Calculated properties

- BaFe3(CO3)4 in R3: r²SCAN+U elastic constant (C15) 9.5 GPa
- V2SiO4 in Pnma: r²SCAN+U elastic constant (C11) 193 GPa, elastic constant (C12) 93.7 GPa, elastic constant (C13) 113 GPa, elastic constant (C22) 199 GPa, elastic constant (C23) 115 GPa, elastic constant (C33) 274 GPa
- MgTi2Pt4Zn in R-3m: r2SCAN (remark: elastically unstable) elastic constant (C11) 254 GPa, elastic constant (C12) 176 GPa, elastic constant (C13) 130 GPa, elastic constant (C33) 286 GPa, elastic constant (C44) 10.5 GPa, elastic constant (C14) -24.2 GPa
- TiCoIrGa in F-43m: r2SCAN elastic constant (C11) 281 GPa, elastic constant (C12) 174 GPa, elastic constant (C44) 123 GPa
- Y2Fe2Ge2C in C2/m: r2SCAN elastic constant (C44) 92.1 GPa, elastic constant (C55) 60.8 GPa, elastic constant (C66) 62.1 GPa, elastic constant (C15) 10.4 GPa, elastic constant (C25) 8.1 GPa, elastic constant (C35) -21.2 GPa
- K2CaV2O7 in P-1: r2SCAN elastic constant (C24) 3.3 GPa, elastic constant (C25) 0.5 GPa, elastic constant (C26) -14.6 GPa, elastic constant (C34) 7.1 GPa, elastic constant (C35) 1.9 GPa, elastic constant (C36) -1.5 GPa
- anorthite (CaAl2Si2O8) in P-1: r2SCAN elastic constant (C11) 132 GPa, elastic constant (C12) 66.5 GPa, elastic constant (C13) 55.0 GPa, elastic constant (C22) 153 GPa, elastic constant (C23) 81.7 GPa, elastic constant (C33) 144 GPa
- Ti8In4BN3 in P-3m1: r2SCAN elastic constant (C11) 249 GPa, elastic constant (C12) 81.7 GPa, elastic constant (C13) 76.2 GPa, elastic constant (C33) 263 GPa, elastic constant (C44) 94.1 GPa, elastic constant (C14) -0.7 GPa
- V3Au2 in I4/mmm: r2SCAN elastic constant (C11) 198 GPa, elastic constant (C12) 111 GPa, elastic constant (C13) 130 GPa, elastic constant (C33) 176 GPa, elastic constant (C44) 70.3 GPa, elastic constant (C66) 72.5 GPa
- Ti3Pd3GeSi2 in P-62m: r2SCAN elastic constant (C11) 261 GPa, elastic constant (C12) 119 GPa, elastic constant (C13) 136 GPa, elastic constant (C33) 230 GPa, elastic constant (C44) 102 GPa
- Pt3V2Se8 in Pbam: r2SCAN elastic constant (C11) 43.9 GPa, elastic constant (C12) 19.0 GPa, elastic constant (C13) 14.1 GPa, elastic constant (C22) 61.0 GPa, elastic constant (C23) 17.4 GPa, elastic constant (C33) 125 GPa
- Sr2VS4 in Pnn2: r²SCAN+rVV10 elastic constant (C44) 15.8 GPa, elastic constant (C55) 15.1 GPa, elastic constant (C66) 23.7 GPa